Simulation summary

crystal & space group & system & method & remark & result \\
\hline
Ba$_2$NaO$_9$Ta$_3$ & P$\bar{3}$m1 & neutral $\mathrm{V_{Ba}}$ center, 30-atom cell & GGA-PBEsol & - & electronic density of states near the Fermi level (within about 0.4 eV) 0.164 states/eV per atom \\
Fe$_3$GeZr$_2$ & P6$_3$/mmc & - & r²SCAN & - & electronic density of states near the Fermi level (within about 0.4 eV) 0.500 states/eV per atom; electron spin polarization in an energy window around E$_F$ -4.63 %; largest local magnetic moment (spin contribution) 2.354 Bohr magnetons \\
GeNi$_3$PtSi$_3$ & R3 & neutral $\mathrm{V_{Ge}}$ center, 32-atom cell & r²SCAN+SOC & - & electronic density of states near the Fermi level (within about 0.4 eV) 0.328 states/eV per atom \\
AlGaInIr$_2$PdTa$_3$ & Pm & - & MN15-L & - & electronic density of states near the Fermi level (within about 0.4 eV) 0.465 states/eV per atom \\
F$_6$NbZn & P312 & neutral $\mathrm{V_{F}}$ center, 24-atom cell & r²SCAN+SOC & - & electronic density of states near the Fermi level (within about 0.4 eV) 0.692 states/eV per atom \\
Ti2NbSn & Fm-3m & - & HISS & - & electronic density of states near the Fermi level (within about 0.4 eV) 0.579 states/eV per atom \\
CuGe$_3$Sr & Fmm2 & - & LDA & - & electronic density of states near the Fermi level (within about 0.4 eV) 0.233 states/eV per atom \\
CaPPt & P$\bar{6}$m2 & - & r²SCAN+SOC & - & electronic density of states near the Fermi level (within about 0.4 eV) 0.398 states/eV per atom \\
Pt$_2$Sc$_3$Sn$_3$ & P31m & - & r²SCAN & - & electronic density of states near the Fermi level (within about 0.4 eV) 0.427 states/eV per atom \\
Bi$_3$S$_3$Se & P2$_1$/m & - & r²SCAN & doubtful & electronic density of states near the Fermi level (within about 0.4 eV) 0.245 states/eV per atom \\
CrCuInS$_4$ & Imma & neutral $\mathrm{V_{In}}$ center, 28-atom cell & HSE & - & electronic density of states near the Fermi level (within about 0.4 eV) 0.252 states/eV per atom; electron spin polarization in an energy window around E$_F$ 61.63 %; net spin magnetization integrated over the cell 5.001 Bohr magnetons; largest local magnetic moment (spin contribution) 2.721 Bohr magnetons \\
Ca2ZnGa3Al4 & P-4m2 & - & HSE & - & electronic density of states near the Fermi level (within about 0.4 eV) 0.202 states/eV per atom \\
GaMgNiSr & R3m & neutral $\mathrm{Ga_{Ni}}$ center, 32-atom cell & r²SCAN & - & electronic density of states near the Fermi level (within about 0.4 eV) 0.584 states/eV per atom \\
Au$_2$CuZn$_4$ & R$\bar{3}$m & neutral $\mathrm{V_{Zn}}$ center (13-fold site), 28-atom cell & HSE & - & electronic density of states near the Fermi level (within about 0.4 eV) 0.231 states/eV per atom \\
CGeSi$_{12}$ & R3m & $\mathrm{In_{Ge}}$ center, 1 in 4 & HISS & - & electronic density of states near the Fermi level (within about 0.4 eV) 0.046 states/eV per atom \\
HfZnAl2 & P4/mmm & - & r²SCAN+SOC & - & electronic density of states near the Fermi level (within about 0.4 eV) 0.238 states/eV per atom \\
RhSn$_2$ & Fm$\bar{3}$m & $\mathrm{Sb_{Sn}}$ center, 1 in 16 & r²SCAN+SOC & - & electronic density of states near the Fermi level (within about 0.4 eV) 0.336 states/eV per atom \\
Ca$_2$Ga$_2$LaZn$_2$ & R$\bar{3}$m & - & r²SCAN & - & electronic density of states near the Fermi level (within about 0.4 eV) 0.493 states/eV per atom \\
C$_3$MoSiTi & P3m1 & neutral $\mathrm{C_{Mo}}$ center (site 1 of 2), 48-atom cell & HSE & - & electronic density of states near the Fermi level (within about 0.4 eV) 0.140 states/eV per atom \\
HfTiSe3Te & P3m1 & I substituting for Te, 1 in 4 & rVV10 & - & electronic density of states near the Fermi level (within about 0.4 eV) 0.484 states/eV per atom \\
Ag$_3$Pd & P6$_3$/mmc & neutral $\mathrm{V_{Pd}}$ center, 24-atom cell & LDA & - & electronic density of states near the Fermi level (within about 0.4 eV) 0.284 states/eV per atom \\
SrMg2Zn2In2 & R-3m & neutral Zn vacancy, 49-atom cell & r²SCAN & - & electronic density of states near the Fermi level (within about 0.4 eV) 0.296 states/eV per atom \\
AlZn & P4/nmm & neutral $\mathrm{C_{i}}$ center, 32-atom cell & GGA-PBEsol & doubtful & electronic density of states near the Fermi level (within about 0.4 eV) 0.314 states/eV per atom \\
CaIn$_5$Pd & P4/mmm & neutral $\mathrm{V_{In}}$ center (12-fold site), 28-atom cell & r²SCAN+SOC & - & electronic density of states near the Fermi level (within about 0.4 eV) 0.363 states/eV per atom \\
GaHf$_2$Pt$_9$ & P4/mmm & neutral $\mathrm{Pt_{Hf}}$ center, 24-atom cell & HSE & - & electronic density of states near the Fermi level (within about 0.4 eV) 0.555 states/eV per atom \\
MgHf2Ni9 & C2/m & Cu substituting for Ni (site 2 of 3), 1 in 27 & GGA-PBEsol & - & electronic density of states near the Fermi level (within about 0.4 eV) 1.009 states/eV per atom; largest local magnetic moment (spin contribution) 0.000 Bohr magnetons \\
AuLa$_2$P$_4$Pd$_3$ & P$\bar{4}$m2 & - & vdW-DF3-opt2 & - & electronic density of states near the Fermi level (within about 0.4 eV) 0.342 states/eV per atom \\
A15 Mo3Pt & Pm-3n & W substituting for Mo, 1 in 24 & HSE & - & electronic density of states near the Fermi level (within about 0.4 eV) 0.815 states/eV per atom \\
Mo$_3$Ta$_4$ & R$\bar{3}$m & - & r²SCAN & - & electronic density of states near the Fermi level (within about 0.4 eV) 0.767 states/eV per atom \\
CuSr$_2$ & I4/mcm & $\mathrm{Ni_{Cu}}$ center, 1 in 8 & optB86b-vdW & - & electronic density of states near the Fermi level (within about 0.4 eV) 0.812 states/eV per atom \\
C$_2$CrV$_2$ & Cmc2$_1$ & - & r²SCAN & - & electronic density of states near the Fermi level (within about 0.4 eV) 0.631 states/eV per atom; ΔH$_{mix}$ relative to Cr$_3$C$_2$ (Cmcm) and V$_3$C$_2$ (Cmcm) 10.43 meV/atom \\
CuIn$_4$Pd & I422 & - & WC & - & electronic density of states near the Fermi level (within about 0.4 eV) 0.399 states/eV per atom \\